{"compound": "Al2 Hf1 Mg1 O6", "space_group": "R3, #146", "method": "EV93", "average electronic part of the relative permittivity": 3.596, "long-wavelength refractive index n∞ averaged over polarisation directions": 1.896, "Δn (ne − no)": -0.046}
{"compound": "As4 Hg1 In4 Se1", "space_group": "R3m, #160", "method": "vdW-DF-C09", "remark": "doubtful: it includes the strain energy of another functional's geometry", "formation energy [eV/atom]": -0.21}
{"compound": "Cu4 Hf1 Zn1", "space_group": "F-43m, #216", "method": "MACE-MPA-0 (machine-learned potential)", "aggregate compressional wave velocity VP [km s⁻¹]": 4.540, "transverse acoustic velocity vT in polycrystalline form [km s⁻¹]": 2.350, "Debye temperature from elastic wave velocities [K]": 327.9}
{"compound": "Mg4ZnS2Se3", "space_group": "Imm2", "method": "r2SCAN meta-GGA", "lattice constant a [angstrom]": 4.085, "lattice constant b [angstrom]": 20.43, "lattice parameter c [angstrom]": 5.770, "density ρ [g/cc]": 3.197, "mean NN distance [angstrom]": 2.450, "mean nearest-neighbour (NN) distance of selenium for a coordination number of 4 [angstrom]": 2.546}